## W dopant at the coincidence-site-lattice interface between Rh(111) and two stacked graphene sheets, one solute atom per 0.81 nm², matched at 13:16 surface cells, rotated by 13.9°, graphene strained by -1.6% and -1.6%
r²SCAN+rVV10 results
remark: not checked against measurements; an idealized interface, with no sites tried inside the graphene
E_seg,min (from a bulk Rh substitutional site, negative if bound): -0.42 eV

## Ti at the coincidence interface of Rh(111) with Ti(0001), one solute atom per 1.00 nm², matched at 16:13 surface cells, rotated by 13.9°, Ti strained by 1.6% and 1.6%
DFT-PBEsol results
remark: not checked against measurements; an idealized interface, with no sites tried inside the Ti
E_seg,min (from a bulk Rh substitutional site, negative if bound): 0.13 eV

## interfacial Ti in the Rh(111)/N-TaN(0001) coincidence interface (N-terminated TaN, WC structure type), one solute atom per 1.00 nm², matched at 16:13 surface cells, rotated by 13.9°, TaN strained by 1.5% and 1.5%
DFT-PBEsol results
remark: not checked against measurements; an idealized interface, with no sites tried inside the TaN
E_seg,min (from a bulk Rh substitutional site, negative if bound): -1.29 eV

## Zr at the Σ5 (210)[001] symmetric tilt grain boundary in fcc Rh, one solute atom per 0.81 nm²
RPBE results
remark: the same calculation in r2SCAN missed its lab check
E_seg,min (from a bulk Rh substitutional site, negative if bound): -0.57 eV

## Cu at the coincidence interface of Rh(111) with TiN(001), substituting on the most open Rh site, one solute atom per 1.00 nm², matched at 16:11 surface cells, rotated by 4.3°, TiN strained by 2.4% and -0.8%
DFT (r2SCAN) results
remark: not checked against measurements; an idealized interface, with no sites tried inside the TiN
segregation energy ΔE_seg from a bulk Rh substitutional site (negative if bound): -0.06 eV

## Ru at the coherent interface of Rh(111) with Ru(0001), one solute atom per 0.75 nm², matched at 1:1 surface cells, rotated by 0°, Ru strained by -0.6% and -0.6%
DFT-PBEsol results
remark: not checked against measurements; an idealized interface, with no sites tried inside the Ru
E_seg,min (from a bulk Rh substitutional site, negative if bound): 0.02 eV